Compound & Space group & Functional & Density of states N(E) averaged over approximately E$_{F}$ ± 0.4 eV [states/eV per atom] & Largest normal-mode wavenumber at the simulation cell's Brillouin-zone center [cm-1] \\
\hline
tetragonal C$_{2}$LaMo$_{2}$ & I4/mmm & DFT-PBEsol & 0.562 & 539.1 \\